Crystal, Theory, Remark, Activation barrier from the adsorbed reactant [eV]
the reaction CH3C(CH2)NC(CH3)NC(CH2)CH2* → CH2C(CH2)NC(CH3)NC(CH2)CH2* + H* on Ni-terminated δ-Ni2Si(100) (axes b < a < c), RPBE//rev-vdW-DF2, -, 0.87
the reaction AlHI* → AlH* + I* on Mo(110), optB88-vdW//rev-vdW-DF2, the same calculation in rev-vdW-DF2 missed its lab check; an adsorbate has partly split, 0.00